Crystal & Space group & Case & Theory & Remark & Result \\
\hline
h-BN-like ZnO with 4.17% Mg substitution on the cation sublattice, layers constrained to be planar & - & zero pressure, one Zn46Mg2O48 SQS & HSE06 on r2SCAN+rVV10 geometries & not checked against measurements & relative energy with respect to the wurtzite phase 123.8 meV per formula unit \\
pristine iridium (111) substrate & - & C atom (bonded to H and C, and to 2 Ir of the surface; one of 2 alike) of intact adsorbed C2H2, θ = 0.98 nm⁻² & r2SCAN+rVV10 & - & bond distance R(C–H) 1.09 Å; C-C bond distance 1.40 Å; shortest adsorbate–surface C–Ir distance 2.02 Å; maximum C–Ir bond distance to the substrate 2.18 Å; height above the topmost non-hydrogen atom of the adsorbate-free surface 1.7 Å \\
interstitial Hf in amorphous WN & - & relaxation started from the biggest holes in the network, averaged over sites & DFT (r2SCAN) & not checked against measurements; a learned potential made the glass; the glass settled further at some sites & dissolution energy relative to bulk Hf -2.19 eV \\
tetragonal Hf0.5Zr0.5O2:Sn (P42/nmc, Sn at 37.5% of cations) & - & zero pressure, one Sn12Hf10Zr10O64 SQS & r2SCAN+rVV10 & not checked against measurements & calculated band-gap energy (counting any defect levels) 3.8 eV \\
BCl2* → BCl* + Cl* on Ru(0001) precovered with 23.6 B/nm² & - & surface cell area 1.02 nm² & optB88-vdW//rev-vdW-DF2 & the same calculation in rev-vdW-DF2 missed its lab check on clean surfaces' barriers; the layer has a lower arrangement that the search missed; the barrier may be too high, as the path starts above the reactants' lowest state; the surface itself rearranges; the layer rearranges into a lower form than its reference; the search may have missed a lower arrangement of the layer & activation energy from the adsorbed reactant 0.60 eV; change in transition-state energy from the clean surface, with both energies relative to the gas 0.68 eV \\
the aqueous cleavage of the Si-O bond of Si(OSiH3)2(CH3)-OSiH3 (a cluster model of a low-k organosilicate) by H3PO4 with H3O⁺ & - & 3 further explicit waters, etchant at 1 mol/L, its parts already together, direct path with no adduct & B3LYP-D4/C-PCM & this method missed its lab check & increase in Gibbs energy at 25 °C across the pair of points setting the barrier in ωB97M-V 77.6 kJ/mol \\
β-Ga2O3 & C2/m & interstitial C, net spin 0 μB at charge +4 and 1 μB at charge +3 & DD-r2SCAN & one charge is never the lowest (negative U); from an extrapolated curve; such barriers missed their lab check, and real ones can be far lower & classical barrier to electron trapping by the defect in charge state +4, from configuration-coordinate curves 0.01 eV; Marcus barrier for electron capture in charge state +4 0.00 eV \\
zinc-blende InP & F-43m & S on P's site, charge +1 & DFT (r2SCAN) & - & nearest-neighbor S–In distance (4 In atoms) 2.67 Å; harmonic sulfur–indium stretch constant for the 4 closest indium atoms 2.5 eV/Å² \\
otherwise hydrogen-terminated Ge(110) surface & - & band of the bend of GeH bonded to three Ge (4 modes per cell) at the reacting site after the step SiH4(g) → SiH3* + H* (at two bonded surface atoms (bare Ge and bare Ge)), cell area 1.4 nm² & rev-vdW-DF2 & the product may have lower forms & harmonic vibrational frequency (intensity-weighted average) 543 1/cm \\
clean TiSi2(001) with the C54 structure & - & reaction MoO2Cl2 → MoO2Cl* + Cl* at a full inhibitor layer of butanal (bound by butanal → C4H7O* + H*; 3.8 per nm²), less one molecule per cell,, 1.57 nm² supercell & r2SCAN+rVV10 & an unconfirmed saddle; the inhibitors move aside, over an unknown barrier; the slab has a lower form & partial charge of the reacting Ti atom at the transition state from Bader analysis 1.49 e; partial charge of the reacting Si atom at the transition state from Bader analysis 0.03 e; partial charge of the reacting Mo atom at the transition state from Bader analysis 1.60 e; partial charge of the reacting Cl atom at the transition state from Bader analysis -0.58 e \\
NO(ads) on TiN(111) with oxygen termination (1 ML, next nitrogen sites) and an H:O ratio of 1:3 in the terminating layer, H being bound to O & - & molecular adsorption, coverage 1.08 nm⁻² & rev-vdW-DF2 & not checked against measurements; an idealized termination; a bond of the surface opens & Ead (negative values indicate attraction to the surface) -1.85 eV \\
a-SiO2 functionalized with OH at 4.1 groups/nm² & - & C atom (in a molecule with no bond to the surface; bonded to H and 2 C) of intact adsorbed acetylacetone (enol), θ = 0.69 nm⁻² & r2SCAN ΔSCF on r2SCAN+rVV10 geometries & its lab check passed, but had no case like this; one small patch, and a learned potential made the glass; the surface is metastable, as it has a lower form & C 1s core ionization energy (relative to the vacuum level of the surface with no adsorbate, calibrated using one experimental peak) 290.06 eV \\
slab model of the orthorhombic Pca21 Hf0.5Zr0.5O2 (100) surface (free-standing, 4 cation layers) & - & polar axis: c, ordering: alternate Hf and Zr planes, adsorbates: none & r2SCAN+rVV10 & not checked against measurements; it may have no barrier to the lower form; only metastable & mean cation–anion bond length in cation layer 1 (numbered from the positively polarized face) 2.044 Å; mean cation–anion bond length in cation layer 2 (numbered from the positively polarized face) 2.093 Å; mean cation–anion bond length in cation layer 3 (numbered from the positively polarized face) 2.093 Å; mean cation–anion bond length in cation layer 4 (numbered from the positively polarized face) 2.042 Å \\
clean monoclinic ZrO2(-111) surface & - & C atom (in C9H24HfN3; bonded to 2 H, N and C; one of 3 alike) of the adsorbed product of the step Hf(NEtMe)4 → Hf(NEtMe)3* + NEtMe*, θ = 0.75 nm⁻² & PBEsol ΔSCF on r2SCAN+rVV10 geometries & not checked against measurements; the product may have lower forms & C 1s chemical shift referenced to the carbon atom bonded to 2 H, N and C in the free tetrakis(ethylmethylamido)hafnium molecule -0.10 eV \\
isolated neutral Fe–Xe atom pair & - & minimum-energy electronic state among those found & scalar-relativistic r2SCAN & - & energy of the next electron configuration found above the lowest at 1.3 Å separation 0.13 eV; energy of the next electron configuration found above the lowest at 1.4 Å separation 0.11 eV; energy of the next electron configuration found above the lowest at 1.5 Å separation 0.10 eV; energy of the next electron configuration found above the lowest at 1.6 Å separation 0.10 eV; energy of the next electron configuration found above the lowest at 1.8 Å separation 0.05 eV; energy of the next electron configuration found above the lowest at 2 Å separation 0.10 eV \\
gas-phase electron-impact dissociative ionization e + BCl2(NSi2H6) → BCl(NSi2H6)⁺ + Cl + 2e & - & - & B2GP-PLYP-D3(BJ)//ωB97X-D3(BJ) & not checked against measurements & 0 K thermochemical threshold energy 11.18 eV \\
hydrogenated amorphous silicon carbonitride (SiCN:H) with 21% H (modelled as Si46N32C26H28) & - & reaction Si-C + HF → Si-F + H-C of one molecule with one Si-C bond, at one 1.91 Å bond picked as typical, with the attacked Si bonded to 2 N and 2 C, and the leaving C to 4 Si at angles of 98°, 118° and 137° to the bond & rev-vdW-DF2 on r2SCAN+rVV10 geometries & not checked against measurements; the glass is a bond-switching model; this glass's gap and easiest reactions may be those of defects & initial-state energy (molecule next to the bond) referenced to the free gas and the bare glass 0.31 eV \\
face-centered cubic Rh & - & substitutional Zr & DFT (PBEsol) & this method missed its lab check & ΔE^f (hydrostatic, ΔV/V0 = -1.5%) 167 meV; ΔE^f (hydrostatic, ΔV/V0 = +1.5%) -162 meV; ΔEf at -2% biaxial strain in the (111) plane 332 meV; ΔEf at +2% biaxial strain in the (111) plane -315 meV; ΔE^f (σ ∥ [100], ε = -1%) 41 meV; ΔE^f (σ ∥ [100], ε = +1%) -44 meV \\
amorphous InGaZnO_x (In/Ga/Zn molar ratio 5/1/6) & - & In atom (bonded to 6 O; 2.56 Å from the defect) at interstitial H (charge -1; as a hydroxyl; nearest metals In at 2.5 Å, In at 2.6 Å, Zn at 2.6 Å, Zn at 2.7 Å and In at 2.9 Å) & DFT (r2SCAN) & such values missed their lab check, which had only other elements; a learned potential made the glass; it may ionize in a larger cell; metals trap two of the electrons, and in HSE06 such forms are almost never as stable as charge +1; includes a lasting rearrangement of the glass & ¹¹⁵In nuclear quadrupole coupling constant (C_Q) 272 MHz; asymmetry parameter of the nuclear quadrupole interaction 0.84 \\
amorphous InGaZnO_x (In/Ga/Zn molar ratio 2/1/1) & - & O atom (bonded to 1 In, 1 Ga and 1 Zn; to 1 In, 1 Ga and 2 Zn without the defect; 1.82 Å from the defect) at an O vacancy (charge +2; the missing O was bonded to 2 In and 2 Zn; nearest metals Zn at 2.2 Å, Zn at 2.4 Å, In at 2.5 Å, In at 2.7 Å and Ga at 2.9 Å) & DFT (r2SCAN) & such values missed their lab check; a learned potential made the glass; includes a lasting rearrangement of the glass & electric quadrupole coupling constant C_Q of the O-17 nucleus 4.87 MHz; asymmetry parameter of the nuclear quadrupole interaction 0.14 \\
amorphous InGaZnO_x (In/Ga/Zn molar ratio 10/1/1) & - & In atom (bonded to 6 O at 2.17 to 2.29 Å), undefected host, quenched structure no. 4 & r2SCAN with semicore states & such values missed their lab check, which had only other elements; a learned potential made the glass & ¹¹⁵In nuclear quadrupole coupling constant (C_Q) 186 MHz \\
β-Si3N4(0001) surface terminated with 6.0 NH2 and 6.0 NH per nm² & - & band of the antisymmetric C-H stretch of CH3 bonded to Si (4 modes per cell) at the reacting site after the step N-H* + SiMe3Cl → N-SiMe2Cl* + CH4, cell area 1.5 nm² & HSE06-D3(BJ) & such values missed their lab check in r2SCAN+rVV10; the product may have lower forms & harmonic vibrational frequency (intensity-weighted average) 3136 1/cm \\
N on O's site in a stack of amorphous HfO2 and amorphous SiO2 between TiN(001) electrodes with 1.7 more O per nm² & - & distance 2.0 Å to the electrode's outermost atomic plane, interface 1 with amorphous HfO2, bonds to 2 Hf + 1 Ti, 8.6×10¹³ cm⁻² & DFT (PBEsol) & one site in one model; not checked against measurements & formation energy at the Fermi energy of the electrode, using N2 and O2 molecules as chemical potential references 3.38 eV \\
gaseous SCl3 & - & name: sulfur trichloride & ωB97X-D3(BJ) & - & center-to-ligand d_min(S–Cl) 1.991 Å; longest center-to-ligand S–Cl distance 2.154 Å; smallest chlorine–sulfur–chlorine angle 97 deg; ∠(Cl–S–Cl)_max 144 deg \\